Simulation summary

Task: estimate the PBE0-D3(BJ)/SMD//B3LYP-D4 with 12 explicit outer waters result for [La(H2O)9]³⁺(aq) + NO3⁻(aq) ⇌ [La(NO3)(H2O)7]²⁺(aq) + 2 H2O (ligand, in any protonation state: nitrate) (remark: the same calculation in ωB97M-V/SMD missed its lab check; the method's mean absolute error on like measurements is 2.2 log units).
Answer: log10 K_assoc at T = 25 °C 5.4

Q: What does ωB97M-V/C-PCM//B3LYP-D4 with no outer waters give for the aqueous equilibrium [Pt(H2O)4]²⁺ + C2H8N2 ⇌ [Pt(C2H8N2)(H2O)2]²⁺ + 2 H2O (ligand, in any protonation state: ethylenediamine) (remark: the same calculation in ωB97M-V/SMD missed its lab check)?
A: The log10 K_assoc at T = 25 °C is 41.2.

Q: What does LC-ωPBE-D3(BJ)/SMD//B3LYP-D4 with no outer waters give for the aqueous equilibrium [In(H2O)6]³⁺ + HPO4²⁻ ⇌ [In(HPO4)(H2O)5]⁺ + H2O (ligand, in any protonation state: phosphate) (remark: the same calculation in ωB97M-V/SMD missed its lab check; the method's mean absolute error on like measurements is 8.8 log units)?
A: The log10 K_assoc at T = 25 °C is 21.5.

Task: estimate the ωB97M-V/SMD//B3LYP-D4 with no outer waters result for [BF3(H2O)] + F⁻ = [BF4]⁻ + H2O in water (remark: this method missed its lab check; the method's mean absolute error on like measurements is 8.1 log units).
Answer: log10 K_assoc at T = 25 °C 24.6 and standard free energy of reaction (ΔG°_r, 25 °C) -140.2 kJ mol⁻¹

Task: estimate the DLPNO-CCSD(T)/CBS//B3LYP-D4 plus ωB97M-V/SMD solvation with no outer waters result for the aqueous equilibrium [Ag(NH3)2]⁺ + NH3 ⇌ [Ag(NH3)3]⁺ (remark: the same calculation in ωB97M-V/SMD missed its lab check; the method's mean absolute error on like measurements is 9.5 log units).
Answer: log10 K_assoc at T = 25 °C -2.4

Task: estimate the r2SCAN-D4/SMD//B3LYP-D4 with no outer waters result for the formation of [Sn(NH3)2(H2O)2]²⁺ from [Sn(NH3)(H2O)5]²⁺ and NH3 with release of 3 H2O in aqueous solution (remark: the same calculation in ωB97M-V/SMD missed its lab check; the method's mean absolute error on like measurements is 8.8 log units).
Answer: log10 K_assoc at T = 25 °C 7.0

Q: What does r2SCAN-D4/SMD//B3LYP-D4 with no outer waters give for the aqueous-phase ligand substitution [Sr(H2O)9]²⁺ + F⁻ → [SrF(H2O)7]⁺ + 2 H2O (remark: the same calculation in ωB97M-V/SMD missed its lab check; the method's mean absolute error on like measurements is 8.8 log units)?
A: The log10 K_assoc at T = 25 °C is 12.0.

Q: What does LC-ωPBE-D3(BJ)/SMD//B3LYP-D4 with no outer waters give for [VF5(H2O)] + F⁻ = [VF6]⁻ + H2O in water (remark: the same calculation in ωB97M-V/SMD missed its lab check; the method's mean absolute error on like measurements is 8.8 log units)?
A: The log10 K_assoc at T = 25 °C is 22.8.

Q: What does ωB97M-V/SMD//B3LYP-D4 with 12 explicit outer waters give for the aqueous equilibrium [Ru(H2O)6]²⁺ + C2H3N3 ⇌ [Ru(C2H3N3)(H2O)5]²⁺ + H2O (ligand, in any protonation state: 1,2,4-triazole) (remark: this method missed its lab check; the method's mean absolute error on like measurements is 1.8 log units; a structure keeps a stray imaginary mode)?
A: The log10 K_assoc at T = 25 °C is 7.6 and the standard free energy of reaction (ΔG°_r, 25 °C) is -43.4 kJ mol⁻¹.

Q: What does ωB97M-V/SMD//B3LYP-D4 with no outer waters give for the aqueous-phase ligand substitution [Cu(H2O)6]²⁺ + C5H7O2⁻ → [Cu(C5H7O2)(H2O)4]⁺ + 2 H2O (ligand, in any protonation state: acetylacetonate) (remark: this method missed its lab check; the method's mean absolute error on like measurements is 8.1 log units)?
A: The log10 K_assoc at T = 25 °C is 20.0 and the standard free energy of reaction (ΔG°_r, 25 °C) is -114.1 kJ mol⁻¹.

Task: estimate the r2SCAN-D4/SMD//B3LYP-D4 with no outer waters result for the aqueous equilibrium [Ga(H2O)6]³⁺ + C2H6O7P2²⁻ ⇌ [Ga(C2H6O7P2)(H2O)4]⁺ + 2 H2O (ligand, in any protonation state: 1-hydroxyethane-1,1-diphosphonate) (remark: the same calculation in ωB97M-V/SMD missed its lab check; the method's mean absolute error on like measurements is 8.8 log units).
Answer: log10 K_assoc at T = 25 °C 25.1

Task: estimate the ωB97M-V/SMD//B3LYP-D4 with no outer waters result for the formation of [Cu(C2H8N2)(H2O)3]²⁺ from [Cu(H2O)6]²⁺ and C2H8N2 with release of 3 H2O in aqueous solution (ligand, in any protonation state: ethylenediamine) (remark: this method missed its lab check; the method's mean absolute error on like measurements is 8.1 log units).
Answer: log10 K_assoc at T = 25 °C 18.2 and standard free energy of reaction (ΔG°_r, 25 °C) -103.6 kJ mol⁻¹

Task: estimate the r2SCAN-D4/SMD//B3LYP-D4 with 12 explicit outer waters result for the aqueous-phase ligand substitution step [Hg(H2O)6]²⁺ + NH3 ⇄ [Hg(NH3)(H2O)5]²⁺ + H2O (remark: the same calculation in ωB97M-V/SMD missed its lab check; the method's mean absolute error on like measurements is 1.9 log units).
Answer: log10 K_assoc at T = 25 °C 9.2

Task: estimate the ωB97M-V/C-PCM//B3LYP-D4 with no outer waters result for the reaction [Ti(H2O)6]³⁺ + Cl⁻ ⇌ [TiCl(H2O)5]²⁺ + H2O in aqueous solution (remark: the same calculation in ωB97M-V/SMD missed its lab check).
Answer: log10 K_assoc at T = 25 °C 11.5

Q: What does ωB97M-V/C-PCM//B3LYP-D4 with no outer waters give for the aqueous equilibrium [Ag(H2O)5]⁺ + C6H4N3⁻ ⇌ [Ag(C6H4N3)(H2O)] + 4 H2O (ligand, in any protonation state: benzotriazole) (remark: the same calculation in ωB97M-V/SMD missed its lab check; a structure keeps a stray imaginary mode)?
A: The log10 K_assoc at T = 25 °C is 8.3.

Q: What does r2SCAN-D4/SMD//B3LYP-D4 with 12 explicit outer waters give for the aqueous equilibrium [Ru(C2H7NO)(H2O)4]³⁺ + C2H7NO ⇌ [Ru(C2H7NO)2(H2O)2]³⁺ + 2 H2O (ligand, in any protonation state: ethanolamine) (remark: the same calculation in ωB97M-V/SMD missed its lab check; the method's mean absolute error on like measurements is 1.9 log units; a structure keeps a stray imaginary mode)?
A: The log10 K_assoc at T = 25 °C is 7.8.